{"compound": "a-SiO2 with an OH site density of 4.1 sites/nm²", "system": "(cyclopentadienyl)tris(dimethylamido)hafnium adsorbed on a full inhibitor layer of butyl(dimethylamino)dimethylsilane (bound by SiMe2(nBu)(NMe2) + H* → SiC6H15* + C2H7N; 2.1 per nm²), less one molecule per cell,, surface cell area 1.45 nm²", "method": "ωB97M-V//r2SCAN+rVV10", "remark": "not checked against measurements; one patch of a glass that a learned potential made; the slab has a lower form", "adsorption energy for molecular (undissociated) adsorption, negative if favorable [eV]": -1.08}
{"compound": "amorphous Si3N4 with 4.3 NH2 and 4.3 NH per nm²", "system": "TiCl4 adsorbed on a full inhibitor layer of acetylacetone (enol) (bound by Hacac + NH2* → C5H7O2* + NH3; 3.4 per nm²), less one molecule per cell,, 1.16 nm² cell", "method": "r2SCAN+rVV10", "remark": "not checked against measurements; one patch of a glass that a learned potential made; the slab has a lower form", "adsorption energy for molecular (undissociated) adsorption, negative if favorable [eV]": -1.12}
{"compound": "clean Mo(110) surface", "system": "trimethylgallium adsorbed on a full inhibitor layer of (dimethylamino)trimethylsilane (bound by SiMe3(NMe2) → SiC5H14N* + ½ H2; 2.0 per nm²), less one molecule per cell,, surface cell area 1.54 nm²", "method": "r2SCAN+rVV10", "remark": "not checked against measurements", "adsorption energy for molecular (undissociated) adsorption, negative if favorable [eV]": -1.96}
{"compound": "clean Ru(0001) surface", "system": "tetrakis(ethylmethylamido)hafnium adsorbed, surface cell area 1.01 nm²", "method": "RPBE//r2SCAN+rVV10", "remark": "not checked against measurements; crowded by its periodic images", "adsorption energy for molecular (undissociated) adsorption, negative if favorable [eV]": 0.88}
{"compound": "amorphous HfO2 with 6.7 OH per nm²", "system": "H2O adsorbed on a full inhibitor layer of pyrrole (bound by pyrrole + OH* → C4H4N* + H2O; 3.3 per nm²), 1.19 nm² cell", "method": "ωB97M-V//r2SCAN+rVV10", "remark": "r2SCAN+rVV10 missed its lab check on layers' densities and losses; one patch of a glass that a learned potential made", "adsorption energy for molecular (undissociated) adsorption, negative if favorable [eV]": -1.11}
{"compound": "clean W(110) surface", "system": "bis(tert-butylimido)bis(dimethylamido)molybdenum adsorbed on a full inhibitor layer of ethanol (bound by EtOH → C2H5O* + ½ H2; 6.7 per nm²), surface cell area 1.48 nm²", "method": "optB88-vdW//r2SCAN+rVV10", "remark": "not checked against measurements", "adsorption energy for molecular (undissociated) adsorption, negative if favorable [eV]": -1.07}
{"compound": "bare TiN(100) slab", "system": "bis(ethylbenzene)molybdenum adsorbed on a full inhibitor layer of pyridine (bound by pyridine → C5H4N* + ½ H2; 4.5 per nm²), less one molecule per cell,, surface cell area 1.78 nm²", "method": "rev-vdW-DF2//r2SCAN+rVV10", "remark": "not checked against measurements; a structure isn't fully relaxed", "adsorption energy for molecular (undissociated) adsorption, negative if favorable [eV]": -0.58}
{"compound": "amorphous Al2O3 with 7.2 OH per nm²", "system": "hexanethiol adsorbed, 1.11 nm² cell", "method": "rev-vdW-DF2//r2SCAN+rVV10", "remark": "not checked against measurements; crowded by its periodic images; one patch of a glass that a learned potential made; the slab has a lower form", "adsorption energy for molecular (undissociated) adsorption, negative if favorable [eV]": -1.08}